First-principles data

1. NaSnO(AsO4) (space group C2/c): r²SCAN shifted to the HSE06 gap energy at which direct absorption first reaches 1 per micrometre 4.61 eV, calculated onset energy in excess of the band gap E_g 0.44 eV, energy at which direct absorption first reaches 10 per micrometre 5.61 eV, coefficient of direct absorption for 589 nm light 0.00 per μm, maximum theoretical PV efficiency for a 0.5-micrometer-thick absorber (direct absorption only) 0.0 %